r2SCAN+rVV10 gives the (0001) surface of CdTiSnS4Cl2 (P3m1) (another cut) a surface energy γ of 0.13 J/m².
r2SCAN meta-GGA gives the ordered Ta1.25Nb0.75O3 (01-13) surface (P321, No. 150) (remark: may be polar) a surface energy γ of 1.34 J/m².
r2SCAN meta-GGA gives the (211) surface of LaPd4Au (F-43m) a surface energy γ of 1.37 J/m².
GGA-PBEsol predicts that the (010) surface of ScMoBC (Cmcm) has a surface energy γ of 1.90 J/m².
r2SCAN+rVV10 gives the (210) surface of KNa2As (Fm-3m) a surface energy γ of 0.51 J/m².
r2SCAN meta-GGA gives the (10-13) surface of SrBrF3 (P-6m2) (remark: may be polar) a surface energy γ of 0.41 J/m².
r2SCAN meta-GGA predicts that the CsTlZnSiTe4 (013) surface (Fdd2, No. 43) (remark: perhaps lowered by a distortion) has a surface energy γ of 0.22 J/m².
r2SCAN meta-GGA predicts that a (102)-oriented surface of bismuth gold oxide (Bi4Au2O9) (P-42_1c, No. 114) has a surface energy γ of 0.38 J/m².
r2SCAN meta-GGA predicts that the (001) surface of Cs2RbGaOS2 (P21/c) (remark: perhaps lowered by a distortion) has a surface energy γ of 0.27 J/m².
r2SCAN+rVV10 gives the ordered W0.5Mo0.5TeS (014) surface (Pmn2_1, No. 31) a surface energy γ of 0.55 J/m².
r2SCAN meta-GGA gives a (100)-oriented surface of calcium chromium rhenium oxide (Ca2CrRe2O12) (Pba2, No. 32) (non-spin-polarized) a surface energy γ of 0.38 J/m².
r2SCAN meta-GGA predicts that a (201)-oriented surface of titanium tin oxide (Ti2SnO6) (C2/m, No. 12) has a surface energy γ of 0.74 J/m².